formula & symmetry & case & functional & remark & result \\
\hline
UMgPt6 & P4/mmm & (100) surface & RPBE & - & adsorption energy of H by RPBE -0.47 eV; adsorption energy of S by RPBE -1.20 eV; adsorption energy of H less that of S by RPBE 0.73 eV \\
tetragonal Ge$_{12}$RhRu$_7$(102) slab & P$\bar{4}$ & - & RPBE & - & adsorption energy of H by RPBE -0.15 eV; adsorption energy of S by RPBE -0.78 eV; adsorption energy of H less that of S by RPBE 0.63 eV \\
MgNiPt4Zn4 & P-1 & (001) surface, slab: large & RPBE & - & adsorption energy of H by RPBE -0.43 eV; adsorption energy of S by RPBE -0.98 eV; adsorption energy of H less that of S by RPBE 0.55 eV \\
AuAlS2 & Pna21 & (010) surface & RPBE & relaxed again to a b axis 7% longer than its try's & adsorption energy of H by RPBE 0.73 eV \\
trigonal AgNTi$_2$(0001) slab & P$\bar{3}$m1 & slab: large & RPBE & - & adsorption energy of H by RPBE 0.30 eV \\
Ni6As7 & P-6m2 & (0001) surface & RPBE & - & adsorption energy of H by RPBE 0.16 eV \\
Ir5Pt2 & R-3m & (0001) surface & RPBE & - & adsorption energy of H by RPBE -0.21 eV \\
CuAu3Al2 & Pmn21 & (120) surface, slab: large & RPBE & - & adsorption energy of H by RPBE 0.16 eV; adsorption energy of CO by RPBE -0.40 eV; adsorption energy of H less that of CO by RPBE 0.55 eV \\
CsPd14AgBS2 & P1 & (001) surface & RPBE & - & adsorption energy of H by RPBE -0.01 eV \\
orthorhombic Ge$_2$IrNi(001) slab & Pmn2$_1$ & - & RPBE & - & adsorption energy of H by RPBE -0.26 eV \\
tetragonal GaNi$_4$Zn$_3$(101) slab & I4/mmm & - & RPBE & relaxed again to a volume 9% larger than its try's & adsorption energy of H by RPBE -0.40 eV; adsorption energy of CH3 by RPBE 1.17 eV; adsorption energy of H less that of CH3 by RPBE -1.57 eV \\
pyrite-type IrSe$_2$(100) slab & - & - & RPBE & - & adsorption energy of H by RPBE -0.51 eV \\
tetragonal IrNi(112) slab & I4$_1$/amd & - & RPBE & - & adsorption energy of H by RPBE -0.45 eV \\
orthorhombic O$_4$SrV$_2$(100) slab & Pmmn & slab: large & RPBE & - & adsorption energy of H by RPBE -0.59 eV \\
Rh2ZnGe & Fm-3m & (110) surface & RPBE & - & adsorption energy of H by RPBE -0.31 eV; adsorption energy of S by RPBE -1.03 eV; adsorption energy of H less that of S by RPBE 0.71 eV \\
monoclinic LaSb$_3$Se$_6$(10$\bar{1}$) slab & P2$_1$/m & - & RPBE & - & adsorption energy of H by RPBE 1.14 eV \\